DFT results

AM05 gives Ti3VO8 (space group C2/m) a net magnetic moment μ of 0.08 Bohr magnetons per atom.

PBE0@PBE gives a sheet of SnGe3I8 (space group R-3m) (2 layers) a theoretical lowest direct bandgap of 3.426 eV.

PBE gives a (100) slab of ordered Al0.5Ga0.5As (space group P-4m2) (18.3 Å film) an EA of 4.15 eV.

PBEsol gives a (001) slab of Zr2TiN3 (space group Immm) (9.4 Å film) an electronic density of states near the Fermi level (within about 0.2 eV) of 0.447 states/eV per atom.

RPBE predicts that Cu4Zn (space group I4/m) (remark: doubtful: it includes the strain energy of another functional's geometry) has an E_form of -0.04 eV/atom.

PBEsol predicts that a (001) slab of NiFe (space group Pmma) (12.9 Å film) has a work function φ of 4.65 eV.

AM05 gives a neutral B interstitial in Fe2Co21B6 (space group Fm-3m) (29-atom cell, from the pure elements) (remark: doubtful: it includes the strain energy of another functional's geometry) an energy of formation of -0.72 eV.

PBEsol gives neutral Si on the Pt site (Si_Pt) in PtPdSi (space group I-4m2) (under +3% of biaxial strain in the (001) plane, 24-atom cell) an electronic density of states near the Fermi level (within about 0.4 eV) of 0.428 states/eV per atom.

LDA predicts that a sheet of TlGaSeTe (space group P3m1) (1 layer) has a mh* (harmonic average over directions) of 3.349 m_e.

MS2 predicts that a (110) slab of cubic AlP (5.8 Å film) (remark: doubtful: it includes the strain energy of another functional's geometry) has a surface energy per unit area of 1.13 J/m2.

r2SCAN gives a neutral In monovacancy (V_In) in delafossite CuInO2 (28-atom cell, from the pure elements) (remark: doubtful: it includes the strain energy of another functional's geometry) an energy of formation of 5.99 eV.

rVV10 gives a nanosheet of 3R-MoTe2 (3 layers) a mean nearest-neighbor separation of 2.764 Å, a thickness d from the bottommost to the topmost atom of 17.89 Å and an average spacing between adjacent layers of 7.124 Å.

PBEsol gives a nanosheet of ordered TaSe1.5S0.5 (remark: doubtful: the cell and its end members may not have kept one structure) a mixing energy relative to isostructural TaS2 and TaSe2 sheets of -3.985 meV/atom.

r2SCAN predicts that a neutral Ru monovacancy (V_Ru) in 6H-Ba3CaRu2O9 (30-atom cell) has an average nearest-neighbor outward relaxation at the defect site of 0.054 Å and a displacement d_max of the most displaced host atom of 0.393 Å.

PW91 gives a neutral Y vacancy (site 1 of 4) in GaY2N3 (space group P3m1) (36-atom cell) a total spin magnetic moment of the cell of 2.991 Bohr magnetons and a largest local magnetic moment (spin contribution) of 0.237 Bohr magnetons.

WC gives Ti4BNS2 (space group P-3m1) an electronic density of states near the Fermi level (within about 0.4 eV) of 0.297 states/eV per atom.

PBE+D3(BJ) predicts that a sheet of TiSeTe (space group P3m1) (3 layers) (remark: doubtful) has a work function φ of 4.76 eV.

HSEsol predicts that a neutral Se monovacancy (V_Se) in Cd2HgSeTe2 (space group P3m1) (24-atom cell) has a theoretical widest band gap in the vicinity of the Fermi level of 0.996 eV and a theoretical energy separation between the highest filled and lowest empty states of 0.996 eV.

LDA predicts that a (11-20) slab of ordered In0.6Al0.4As (space group R3m) (4.2 Å film) has an ionization potential (IP) of 5.43 eV.

HSE06 predicts that neutral Mg on the Ti site (Mg_Ti) in a sheet of MgTiO3 (30-atom cell) (remark: doubtful) has an EA of 4.73 eV.

PBE predicts that a (110) slab of rock-salt MgSe (space group Fm-3m) (5.8 Å film) has a surface energy per unit area of 0.84 J/m2.

PBE predicts that a (11-20) slab of ordered Sc0.5Al0.5N (space group P3m1) (5.0 Å film) has an EA of 2.29 eV.

PBE predicts that the (111) surface of L12 Au3Ni (space group Pm-3m) (6.9 Å film) (remark: doubtful) has an electronic density of states near the Fermi level (within about 0.2 eV) of 0.699 states/eV per atom.

PET-MAD-S 1.6 (machine-learned potential) predicts that HfZrTi6N8 (space group P2/m) has an E_form of -1.95 eV/atom.